{"formula": "Cu3SnP7", "sg": "P21/m", "xc": "HSEsol", "average volume per atom [Å3/atom]": 17.2}
{"formula": "CaNi3ZnAl", "sg": "P-6m2", "xc": "LDA", "average volume per atom [Å3/atom]": 14.0}